DFT results

SnPtMg [P-62m, No. 189] / DFT (LDA) / density of states within about 0.4 eV of the Fermi level: 0.363 states/eV per atom
GaTiSr2O6 [Fm-3m, No. 225], neutral V_O center, 30-atom supercell / DFT (r2SCAN) (remark: doubtful: the average over energy may be far from the value at the Fermi level itself, and can even change the other way) / density of states within about 0.4 eV of the Fermi level: 0.404 states/eV per atom